Calculated properties

A neutral missing Ga atom (V_Ga) (site 3 of 3) in Ga7Te10 [R32, no. 155] (34-atom host supercell, Te-rich regime) was studied in MS2 (remark: doubtful: it includes the strain energy of another functional's geometry), where its E_form equals 1.0 eV. Within PBE, ordered CuCl0.5I0.5 [Pmc21, no. 26] is found to have a harmonic mean of the directional hole effective masses of 0.634 m₀, a Hill shear modulus of 12.27 GPa and a polycrystalline Young's modulus (Hill) of 33.72 GPa.